r²SCAN gives Ag1 O2 Y1 (P63/mmc) a r2SCAN band gap before spin-orbit correction of 2.89 eV. r²SCAN gives Ga8 Mn1 Sc2 (P4/mmm) a bulk modulus B_0 of 82 GPa. r²SCAN predicts that Cu1 Mg1 S3 Sc1 (P21/m) has an elastic modulus c11 of 113 GPa, an elastic modulus c12 of 35.0 GPa, an elastic modulus c13 of 50.7 GPa, an elastic modulus c22 of 172 GPa, an elastic modulus c23 of 40.6 GPa and an elastic modulus c33 of 120 GPa. r²SCAN gives Hf3Mn2In (P4/mmm) a Fermi-level DOS including spin-orbit effects of 0.33 per eV per atom.